InGaZnO4 (IGZO) in No. 10, complex of a N atom occupying an O lattice site and a Si atom occupying a Ga lattice site (N_O–Si_Ga), row-ordered Ga/Zn, charge state 0, C1 symmetry by RPBE at r2SCAN's lattice => mean distance from Si to 3 O neighbours (for the defect's Si) 1.681 Å, bond length N-Si (at the defect) 1.703 Å
baddeleyite-type hafnia, complex of a Ca atom occupying a Hf lattice site and a Si atom occupying a Hf lattice site (Ca_Hf–Si_Hf), C1-symmetric defect with net charge -2 by HSE06 at r2SCAN's lattice (remark: the structure may be metastable in r2SCAN) => mean distance from Si to 3 O neighbours (for the defect's Si) 1.649 Å